r2SCAN+rVV10 run on NiAg8 (I4/mmm) finished: formation energy = 0.1 eV/atom